Simulation summary

* hexagonal germanium dioxide, P substitutional on Ge next to a Ge-site vacancy (PGe–VGe), q = -3: r2SCAN (remark: such values missed their lab check) initial-state O 1s BE shift vs. pristine bulk (one atom, 3.7 Å from defect center) -1.37 eV, initial-state O 1s BE shift vs. pristine bulk (one atom, 3.8 Å from defect center) -1.83 eV, initial-state O 1s BE shift vs. pristine bulk (one atom, 3.9 Å from defect center) -1.43 eV, initial-state O 1s BE shift vs. pristine bulk (one atom, 4.0 Å from defect center) -1.06 eV, initial-state Ge 2p BE shift vs. pristine bulk (one atom, 4.0 Å from defect center) -1.99 eV, initial-state O 1s BE shift vs. pristine bulk (one atom, 4.1 Å from defect center) -2.05 eV
* non-crystalline In-Ga oxide of metal composition In:Ga = 1:5, Ga atom (bonded to 5 O; 2.62 Å from the defect) at interstitial H (charge +1; as a hydroxyl; nearest metals Ga at 2.5 Å, In at 2.6 Å, Ga at 2.6 Å, Ga at 2.7 Å and In at 2.8 Å): r2SCAN (remark: such values missed their lab check; a learned potential made the glass; the sign means little, as η is near 1) ⁷¹Ga C_Q 16.5 MHz, quadrupolar asymmetry parameter ηQ 0.94
* otherwise Cl-covered Ge(001)-2×1, reaction NH3(g) → NH2* + H* (dissociative adsorption) at the two atoms of one dimer (bare Ge and bare Ge), 2.56 nm² cell: HSE06-D3(BJ)//r2SCAN+rVV10 (remark: not checked against measurements) energy of adsorption before reaction, with negative values for bound states -1.84 eV, reaction energy relative to the separated reactants -1.20 eV
* B on Ru's site in amorphous Ru70Ta30, mean over sites: PBEsol on r2SCAN geometries (remark: the same calculation in r2SCAN missed its lab check; a learned potential made the glass; some hops differ from the host atom's; sites were chosen for an easy hop of the host's atom) activation energy of the vacancy hop relative to that of Ru itself (difference in barriers minus vacancy binding) -0.36 eV
* amorphous In-Ga-Zn-O (In:Ga:Zn = 2:3:1), In atom (bonded to 6 O; 2.62 Å from the defect) at interstitial H (charge +1; as a hydroxyl; nearest metals Ga at 2.3 Å, Ga at 2.6 Å, In at 2.6 Å, In at 3.0 Å and Ga at 3.0 Å): HSE06 on r2SCAN geometries (remark: such values missed their lab check, which had only other elements; a learned potential made the glass) indium-115 quadrupolar coupling C_Q -351 MHz
* interstitial O near the interface of monoclinic HfO2(001) on amorphous SiO2, 0.1 Å into the monoclinic HfO2 from interface 1, bonded to 1 O at charge +2, bonded to 2 Si at charge -2: r2SCAN (remark: one site in one model; includes a wider rearrangement of the stack; the defect moves or rebonds away from this site; not converged with the cell's size; its depth differs with its charge; the same calculation in HSE06 missed its lab check) height of the +2/-1 charge-state transition level above the valence band maximum of monoclinic HfO2 1.13 eV
* monoclinic HfO2 [P21/c], Al on Hf's site next to Ta on Hf's site, charge +1, spin 1/2, about C1 symmetry, nucleus: Hf with 7 O at 2.03 to 2.31 Å, 2.31 Å from the atom with the most spin: PBEsol on HSE06 geometries (remark: a lower, rearranged state exists; the isotropic part lacks core polarization) isotropic component of the ¹⁷⁷Hf hyperfine tensor -11.7 MHz, axial part (A∥ − A_iso)/2 of the ¹⁷⁷Hf hyperfine tensor -0.51 MHz
* 4H-silicon carbide, Cl substitutional on C next to a Si-site vacancy (ClC–VSi), on a hexagonal C lattice site and a quasi-cubic Si lattice site, total spin moment 1 μB in the 0 charge state and 0 μB in the -1 charge state: r2SCAN (remark: such energies were too low in their lab check) vertical emission energy for radiative capture of an electron by the defect in charge state 0 0.70 eV, vertical photoionization energy for electron emission from charge state -1 1.32 eV, vertical transition energy for radiative hole capture, initial charge state -1 1.29 eV, vertical excitation energy from the VBM to the defect level, initial charge state 0 1.91 eV
* amorphous SiO2 surface with an F coverage of 4.1 nm⁻², ligand transfer F* + SnCl4 → Cl* + SnFCl3, which hands Cl to a top Si atom (originally bonded to 3 O and 1 F), 1.45 nm^2 surface supercell: r2SCAN+rVV10 (remark: this method missed its lab check on barriers; one patch of a glass that a learned potential made; the surface is metastable, as it has a lower form) energy barrier from the adsorbed state 1.55 eV, transition-state energy relative to the separated reactants 0.95 eV, Ea,rev (from the adsorbed products) 0.42 eV, effective barrier including desorption, defined as the largest rise from any state to a later state 1.55 eV
* hexagonal gallium nitride, Al substitutional on Ga (AlGa), zero net charge: PBEsol (partly with r2SCAN force constants) + T-matrix (remark: not checked against measurements) first (lowest) phonon-scattering resonance frequency, from phase shifts, whether sharp or broad 7.3 THz
* the gas-phase ligand exchange ScBr3 + Ga(CH3)3 → Sc(CH3)Br2 + Ga(CH3)2Br: ωB97M-V//ωB97X-D3(BJ) (remark: not checked against measurements) enthalpy of reaction at 298 K 53.0 kJ/mol, reaction Gibbs energy ΔrG at 100 °C and 1 bar 43.6 kJ/mol, reaction Gibbs energy ΔrG at 200 °C and 1 bar 40.7 kJ/mol, reaction Gibbs energy ΔrG at 300 °C and 1 bar 37.8 kJ/mol, reaction Gibbs energy ΔrG at 400 °C and 1 bar 34.8 kJ/mol
* SiH2CH3 on Si-terminated tetragonal MoSi2(112) in the presence of preadsorbed iodine (5.6 × 10¹⁴ atoms/cm²), cell cross-section 1.24 nm^2: rev-vdW-DF2 (remark: this method missed its lab check on clean surfaces; the layer rearranges into a higher form than its reference, and a lower one may exist; the search may have missed a lower arrangement of the layer) formation energy taking CH4(g), SiH4(g) and H2(g) as reference states 0.27 eV, adsorption energy difference from the bare surface (positive if weaker) 0.90 eV
* reaction Ni(acac)* → Ni* + acac* on Al-terminated NiAl(100), acac: acetylacetonate: r2SCAN+rVV10//rev-vdW-DF2 (remark: this method puts whole depositions too far uphill) reaction energy relative to isolated adsorbed species, without coadsorbate interactions -0.22 eV
* Al2O3 on As-terminated In0.5Ga0.5As(001), As atom (bonded to 1 As at 2.44 Å, 1 Al at 2.46 Å, 1 Ga at 2.60 Å and 1 In at 2.70 Å; 4.3 Å from the defect's centre; 1.2 Å into the In0.5Ga0.5As from the interface) at a regular As-As bond with added 2 H (charge +2; 1.1 Å into the In0.5Ga0.5As from the interface) in a stack: HSE06 ΔSCF (remark: atoms' shifts narrowly missed their lab check; one small model of the interface; the alloy is an ordered stand-in; atoms move off their sites) As 3d binding energy shift with respect to the same atom without the defect 1.62 eV
* (O2)_i in low-density a-InGaZnO4 (ρ = 4.75 g cm⁻³), located by a void, where at net charge 0 it sits as triplet molecular O2, one end forming a 2.42 Å Zn–O bond and the other O free of metal bonds: r2SCAN (remark: a learned potential made the glass; not checked against measurements, and a related check on crystals missed; one site in one model) (2-/0) defect level below the bottom of the conduction band 0.22 eV
* non-crystalline HfO2 layer over a non-crystalline InGaZnO4 underlayer, Hf atom (bonded to 7 O at 1.93 to 2.40 Å; bonded to the added O; 3.9 Å into the amorphous HfO2 from the interface) at interstitial O (charge +1; spin moment 1 μB; 4.2 Å into the amorphous HfO2 from the interface) in a stack: HSE06 (remark: one small model of the interface; includes a wider rearrangement of the stack; atoms move off their sites) net charge on Hf from ground-state IAO population analysis 1.56 e
* amorphous In-Ga-Zn-O (In:Ga:Zn = 1:3:2), O atom (bonded to 2 In and 2 Ga; 3.28 Å from the defect) at an O vacancy (charge 0; the missing O was bonded to 1 In and 2 Zn; nearest metals Zn at 1.8 Å, In at 1.8 Å, Zn at 1.8 Å, In at 3.4 Å and In at 3.4 Å): HSE06 on r2SCAN geometries (remark: such values missed their lab check; a learned potential made the glass) ¹⁷O quadrupole coupling constant (C_Q) -3.29 MHz
* C_Si near the interface of 4H-SiC(11-20) capped with nitrided SiO2, 4H-SiC side of interface 1, 2.3 Å deep, C_3N_1 site: HSE06 (remark: one site in one model) total spin magnetisation in charge state -1 1 μ_B, nearest-neighbor distance of the C atom, to C, charge state -1 1.554 angstrom, Q(C) from IAO analysis, charge state -1 0.01 e, highest Hirshfeld atomic spin density, on C, q = -1 0.47 μ_B
* MoO2(acac)2 adsorbed on Mo(321) precovered with 1.2 acac per nm², 1.67 nm² cell, acac: acetylacetonate: optB88-vdW//rev-vdW-DF2 (remark: the same calculation in rev-vdW-DF2 missed its lab check on clean surfaces) binding energy to the surface (negative if bound) -6.11 eV
* TiC/o-HfO2/TiC stack in short circuit ((001)-oriented Pca2_1 film, C-terminated (111) electrodes), 8 cation planes thick, rock-salt TiC strained to fit the film, single domain, polarization counted from cubic fluorite: TASK on r2SCAN+rVV10 geometries (remark: the same calculation in HSE06 missed its lab check; an electrode reconstructed; an interface reacted) Schottky barrier for electrons ΦBn (P away from the contact) 2.29 eV, EC − EF at the interface that the polarisation points towards 3.57 eV, hole injection barrier at the electrode from which the polarization points away 3.66 eV, hole SBH at the interface on the head side of the polarization vector 2.38 eV
* first transition state in the aqueous cleavage of the Si-O bond of Si(OH)2-O in the ring Si(OH)2O(SiH2O)3 (a cluster model of SiO2) by water (helped by NH3), 3 further explicit waters, etchant at 1 mol/L, associative path; at this point: Si-O forms and H transfer: ωB97M-V/SMD//B3LYP-D4 Wiberg bond order between the central Si and the leaving O 0.57, IAO charge on the central Si atom 1.86 e, partial charge on the leaving oxygen from intrinsic atomic orbital analysis -1.02 e, forming-bond Si–O Wiberg index 0.40
* AlN(0001), with NH2 on three in four of the top Al atoms and NH3 on the rest, recoil ejection of Al(NH2) from the surface, kick along the outward normal to the group Al(NH2) as a whole, which has 3 Al-N bonds to the surface and whose Al lies 2.42 Å below the highest atom, 1.00 nm² cell at 0 K, one trajectory after a recoil of 13.92 eV, the departing fragment being the kicked atoms with any ligands that hung on them, less any that have broken away: r2SCAN molecular dynamics (remark: may be off, as the trajectory didn't conserve energy well) sphere-projected magnetic moment of the leaving fragment at 6.83 fs 0.00 μ_B, sphere-projected magnetic moment of the leaving fragment at 13.69 fs 0.00 μ_B, sphere-projected magnetic moment of the leaving fragment at 22.43 fs 0.00 μ_B, sphere-projected magnetic moment of the leaving fragment at 34.38 fs 0.00 μ_B, sphere-projected magnetic moment of the leaving fragment at 50.88 fs 0.30 μ_B, sphere-projected magnetic moment of the leaving fragment at 73.38 fs 0.28 μ_B
* bare Ir(111), ordered monolayer of the carboxylic acid C5H10O2 (R-COOH → RCOO* + ½ H2, R = butyl), 4.49 molecules per nm², 2 per cell: BEEF-vdW on rev-vdW-DF2 geometries (remark: this kind of calculation missed its lab check; such changes were mostly too negative) work function shift relative to the uncoated surface -1.95 eV
* Zn substituting for Al near the a-Al2O3/a-InGa3Zn2O8 interface, layer: amorphous Al2O3, distance from interface 2: 2.0 Å, bonded atoms: 4 O: TASK (remark: one site in one model; shallow levels aren't counted) thermodynamically stable charge state with EF at the valence band maximum of amorphous InGa3Zn2O8 1 e, defect charge state with the Fermi level at the conduction band edge of amorphous InGa3Zn2O8 -1 e
* F⁻-mediated splitting of YF2(H2O)-OY(OH)2(H2O) (Y2O3 model cluster) at its Y–O bond under aqueous conditions, 1 M etchant, 3 more waters treated explicitly, bond from the metal to the incoming group forms first: r2SCAN-D4/SMD//B3LYP-D4 (remark: this method missed its lab check; the metal has fewer neighbors than in many solids, so may react far more easily than its film; the metal may hold too few waters; ωB97M-V's barriers on metals are below measured ones; forms with a further bridge, which can be much lower, were left out) Gibbs free energy of activation ΔG‡ at 25 °C for the greatest climb from the reactants or any previously reached minimum 36.5 kJ/mol, log10 k (Eyring, per bond, k in s⁻¹, 25 °C, 1 M etchant) 6.4
* α-In2Se3-structured In2Te3 bilayer, face to face through the fourfold sides, AcBbA BcCaB → AcBbA CaAbC sliding, sites labeled bottom to top, uppercase for anions and lowercase for cations: r2SCAN+rVV10 (remark: not checked against measurements; a layer's own planes slip at some shifts, so it may keep its form only by symmetry) line energy of a shear domain wall in the Frenkel-Kontorova model 0.651 eV/nm, tensile domain wall energy (Frenkel-Kontorova model) 1.175 eV/nm, FK-model width of a tensile domain boundary 6.51 nm
* vacancy-compensated P21/c ZrO2 with 6.25 cation% Al and 1.56% of the O sites empty (dopants filling adjacent cation layers in sequence, layer normal along c of the polar phase), variable-cell relaxation to zero stress, Zr30Al2O63 supercell: PBEsol (remark: not checked against measurements) minimum pseudocubic lattice parameter 5.117 angstrom, middle pseudocubic lattice parameter 5.180 angstrom, longest pseudocubic lattice constant 5.296 angstrom
* O vacancy complexed with NH near the amorphous SiO2/monolayer MoS2 interface, 1.8 Å deep in a-SiO2, measured from interface 1: r2SCAN+rVV10 (remark: one site in one model; includes a wider rearrangement of the stack; not checked against measurements) binding energy (positive if bound) relative to a free NH radical (Fermi level at the VBM of monolayer MoS2) 6.49 eV
* ZrO2:Ba (Pca2₁, 6.25% cation-site substitution, 3.12% of O sites vacant for charge balance), 0% biaxially strained (111) film, disorder represented by a single Zr30Ba2O62 SQS, concerted polarization flip via Pbcm as the oxygens pass between cations from one side of their plane to the other: r2SCAN+rVV10 mean anion displacement between the two polarization states, relative to the cations 0.654 angstrom, average dynamical charge per anion along the switching path -2.03 e
* monoclinic gallium oxide, Mo substitutional on Ga (MoGa), Ga site, CN = 4 (O), d_avg = 1.84 Å, M = 0 μB (q = +3), 1 μB (q = +2), metastable at q = +2: HISS (remark: such values missed their lab check) full width at half maximum of the emission band at 0 K for electron capture at charge +3 0.55 eV
* non-crystalline In-Ga oxide of metal composition In:Ga = 1:1, In atom (bonded to 4 O; to 5 O without the defect; 2.44 Å from the defect) at an O vacancy (charge 0; the missing O was bonded to 3 In and 1 Ga; nearest metals In at 1.6 Å, In at 2.0 Å, Ga at 2.4 Å, In at 2.4 Å and In at 3.7 Å): r2SCAN (remark: not checked against measurements; a learned potential made the glass; with the core hole its sign may differ) In 1s BE shift (initial state only) vs. mean In BE of the defect-free film 0.37 eV, initial-state indium 1s core-electron binding energy minus that of the same atom without the defect 0.19 eV
* reaction of [Mo(OH)4(H2O)2] with C2H4O2 in water to give [Mo(C2H3O2)(OH)3(H2O)2] and H2O, ligand, in any protonation state: acetate: PBE0-D3(BJ)/SMD//B3LYP-D4 with 12 explicit outer waters (remark: not checked against measurements, and ωB97M-V/SMD's mean absolute error on binding constants is 2.5 log units) log_10 K (25 °C) 2.1